DFT results

At the DFT-r2SCAN level, Hf₄₄TiB₉₀ (space group #65) shows a net magnetic moment μ of 0.0 μ_B/atom.

At the DFT-r2SCAN level, BeGa₂S₄ (space group #121) shows a net magnetic moment μ of 0.0 μ_B/atom.

At the r2SCAN+rVV10 level, LiTlTe (space group P4/nmm) shows a net magnetic moment μ of 0.0 μ_B/atom.

According to DFT-r2SCAN, Ba₂Ag₃In (space group #8) has a net magnetic moment μ of 0.0 μ_B/atom.

At the r2SCAN+rVV10 level, Zr₂CoCuGe₂ (space group #156) shows a net magnetic moment μ of 0.0 μ_B/atom.

At the DFT-r2SCAN level, Sc₄C₃ (space group #220) shows a net magnetic moment μ of 0.0 μ_B/atom.

According to r2SCAN+U, Na₂NiSnO₄ (space group #10) has a net magnetic moment μ of 0.0 μ_B/atom.

According to DFT-r2SCAN, K₃AuSn₄ (space group #59) has a net magnetic moment μ of 0.0 μ_B/atom.

According to DFT-r2SCAN, GeO2 (space group Ibam) has a net magnetic moment μ of 0.0 μ_B/atom.

According to r2SCAN+rVV10, Ba₄Mg₃Al₅ (space group #194) has a net magnetic moment μ of 0.0 μ_B/atom.

At the r2SCAN+rVV10 level, Mg₃MoN₄ (space group #31) shows a net magnetic moment μ of 0.0 μ_B/atom.

According to DFT-r2SCAN, Mn₅Ge₃ (space group #193) has a net magnetic moment μ of 1.9 μ_B/atom. In experiments on Mn5Ge3 (P63/mcm), the saturation moment per atom is 1.56 μB (Mn5Si3 type).

At the DFT-r2SCAN level, Sr₃Ti₃O₈ (space group #123) (remark: the magnetic order is undecided) shows a net magnetic moment μ of 0.0 μ_B/atom.

According to r2SCAN+U, Mg24Ni7PdO32 (space group Pm-3m) has a net magnetic moment μ of 0.0 μ_B/atom.

At the r2SCAN+U level, GdMnO₄ (space group #141) shows a net magnetic moment μ of 0.0 μ_B/atom.

According to DFT-r2SCAN, YNi₅Si₃ (space group #62) has a net magnetic moment μ of 0.0 μ_B/atom.

According to DFT-r2SCAN, CuAu₆Zn₂ (space group #136) has a net magnetic moment μ of 0.0 μ_B/atom.

According to r2SCAN+U, Y2Cu2O5 (space group Pna21) (remark: the magnetic order is undecided) has a net magnetic moment μ of 0.0 μ_B/atom.

According to DFT-HSE06, SrTeO₃ (space group #14) has a net magnetic moment μ of 0.0 μ_B/atom.

At the DFT-HSE06 level, sulvanite-type Cu₃NbTe₄ (space group #215) shows a net magnetic moment μ of 0.0 μ_B/atom.

According to r2SCAN+U, Ca₈La₈NiCo₇Nb₈O₄₈ (space group #1) has a net magnetic moment μ of 0.0 μ_B/atom.

At the DFT-r2SCAN level, HfZr₂N (space group #20) shows a net magnetic moment μ of 0.0 μ_B/atom.

According to DFT-r2SCAN, BiMo₆Se₈ (space group #148) has a net magnetic moment μ of 0.0 μ_B/atom.

According to DFT-r2SCAN, NbCo₂Al₄ (space group #166) has a net magnetic moment μ of 0.0 μ_B/atom.

At the DFT (LDA) level, ThRhSn (space group #189) shows a net magnetic moment μ of 0.0 μ_B/atom.

According to DFT-PBEsol, Y₂Si (space group #63) has a net magnetic moment μ of 0.0 μ_B/atom.

According to HSE06+D3, Bi₂GeS₄ (space group #166) has a net magnetic moment μ of 0.0 μ_B/atom.

According to DFT-r2SCAN, black orthorhombic CsPbI₃ has a net magnetic moment μ of 0.0 μ_B/atom.

According to r2SCANh, Zn₄ZrTi₅O₁₆ (space group #8) has a net magnetic moment μ of 0.0 μ_B/atom.

At the HSEsol level, Ba4Sn11OsO16 (space group P1) (remark: the magnetic order is undecided) shows a net magnetic moment μ of 0.1 μ_B/atom.

At the r2SCAN+rVV10 level, Na₂TeO₄ (space group #60) shows a net magnetic moment μ of 0.0 μ_B/atom.

At the HSE06+D3 level, SrSb2F12 (space group P-4m2) shows a net magnetic moment μ of 0.0 μ_B/atom.